DFT results

one-shot HSE06 on r²SCAN+rVV10 orbitals and geometries gives a free-standing (001) slab of polar orthorhombic (Pca21) Hf$_{0.5}$Zr$_{0.5}$O$_2$ with 4 cation layers (polar axis: c, ordering: alternate Hf and Zr planes, adsorbate loading per face: 2 H$_2$O per 26 Å²) (remark: not checked against measurements; it may have no barrier to the lower form; sensitive to the arrangement of H; only metastable; the k-mesh can miss a band edge) an IP of the P+ surface of 5.32 eV, an ionization energy of the negative polar surface of 5.89 eV, an E$_{vac}$ − E$_{CBM}$ at the positive polar face of 0.53 eV, an electron affinity (negative polarization face) of 1.10 eV and a calculated band gap (counting any surface states) of 4.79 eV.